First-principles data

PET-MAD, by classical dynamics gives WCoSi (No. 63) (element: Co, temperature: 1200, vacancies: 2) (remark: an upper limit) a log10 of the Co tracer diffusion coefficient (or its upper bound) at 1200 K with 2% Co vacancies, from MD with a universal interatomic potential of -8.18 cm²/s.